Computed values

A Zr-on-La substitution (ZrLa) in MgLa2SnO6 in R-3, No. 148 (1 in every 6 substituted) was studied in PBEsol, where its substitution energy equals 2.22 eV.
A Hf-on-Ti substitution (HfTi) in Ti3AuC in Pm-3m, No. 221 (1 in every 21 substituted) was studied in r2SCAN, where its substitution energy equals 0.21 eV.
A Pt-on-Rh substitution (PtRh) (site 2 of 4) in Ca3Rh8In in R3m, No. 160 (1 in every 32 substituted) was studied in PET-OMAD-S (machine-learned potential), where its substitution energy equals -1.00 eV.
Within WC, a Ru-on-Co substitution (RuCo) in TaCoAl5 in P4/mmm, No. 123 (1 in every 4 substituted) (remark: doubtful: it includes the strain energy of another functional's geometry) is found to have a substitution energy of -0.07 eV.
A vanadium-on-Ru substitution in CsCl-type RuSi in Pm-3m, No. 221 (1 in every 16 substituted) was studied in PBEsol (remark: doubtful), where its substitution energy equals 1.20 eV.
Within PET-OMat-S (machine-learned potential), a Sb-on-Ge substitution (SbGe) in α-cristobalite GeO2 (1 in every 8 substituted) is found to have a substitution energy of 2.18 eV.
Within rev-vdW-DF2, a La-on-Mo substitution (LaMo) (site 1 of 2) in delta-MoN in P63mc, No. 186 (1 in every 16 substituted) (remark: doubtful: it includes the strain energy of another functional's geometry) is found to have a substitution energy of 2.53 eV.
An Au-on-Sn substitution (AuSn) in Ti2Sn in P63/mmc, No. 194 (1 in every 12 substituted) was studied in r2SCAN (remark: doubtful), where its substitution energy equals 0.39 eV.
Within r2SCAN, a Zn-on-Pd substitution (ZnPd) (next to 2 Mo and 10 Pd) in MoPd7 in Fmmm, No. 69 (1 in every 28 substituted) is found to have a substitution energy of -0.56 eV.
Within vdW-DF3-opt2, a Br-on-S substitution (BrS) (site 1 of 2) in SnHgS2 in P3m1, No. 156 (1 in every 18 substituted) (remark: doubtful: it includes the strain energy of another functional's geometry) is found to have a substitution energy of -0.09 eV.
Within PET-MAD-S 1.6 (machine-learned potential), a Pt-on-Rh substitution (PtRh) in Nb5Ir4Rh in P4/mmm, No. 123 (1 in every 4 substituted) is found to have a substitution energy of -0.61 eV.
Al substituting for Mn in In2CuMnS4 in I-42m (1 in 4) was studied in HSE06 (remark: doubtful: it includes the strain energy of another functional's geometry), where its substitution energy equals 0.79 eV.
Within r2SCAN, an In-on-Fe substitution (InFe) (next to 4 Fe and 4 Ga) in D03 Fe3Ga (1 in every 24 substituted) is found to have a substitution energy of 1.12 eV.
An Au-on-Ti substitution (AuTi) in Ti2Rh in I4/mmm, No. 139 (1 in every 18 substituted) was studied in PBEsol, where its substitution energy equals 0.90 eV.
Within HSE06, a Zr-on-Ti substitution (ZrTi) in Ti4Co7Ge6 in Im-3m, No. 229 (1 in every 8 substituted) is found to have a substitution energy of -0.38 eV.
A Pb-on-In substitution (PbIn) in LaNi2In in Pmma, No. 51 (1 in every 8 substituted) was studied in LDA (remark: doubtful: it includes the strain energy of another functional's geometry), where its substitution energy equals 0.23 eV.
Within N12, an Ag-on-Ir substitution (AgIr) in Zr3IrRhAuZn3 in P3, No. 143 (1 in every 6 substituted) (remark: doubtful: it includes the strain energy of another functional's geometry) is found to have a substitution energy of 1.74 eV.
Zn substituting for Ge (site 1 of 2) in Ti2Ge in P31m (1 in 9) was studied in r2SCAN, where its substitution energy equals 2.00 eV.
Within BEEF-vdW, Cd substituting for Ca in Ca3TlN in Pm-3m (1 in 24) (remark: doubtful) is found to have a substitution energy of 1.20 eV.
A Sn-on-Ge substitution (SnGe) in Sr2Cu3Ga4Ge in P-4m2, No. 115 (1 in every 4 substituted) was studied in r²SCAN+rVV10, where its substitution energy equals 0.03 eV.
Zr substituting for W in W in Im-3m (1 in 32) was studied in r2SCAN (remark: doubtful), where its substitution energy equals 0.04 eV.
Within GAM, Sn substituting for Pt in fluorite-type PtAl2 in Fm-3m (1 in 16) (remark: doubtful) is found to have a substitution energy of 2.45 eV.
A P-on-S substitution (PS) in ordered Hg0.5Zn0.5S in P-4m2, No. 115 (1 in every 16 substituted) was studied in PBEsol, where its substitution energy equals 1.73 eV.
A Ba-on-Sr substitution (BaSr) in Sr6TiO8 in Fm-3m, No. 225 (1 in every 12 substituted) was studied in PBEsol, where its substitution energy equals 0.68 eV.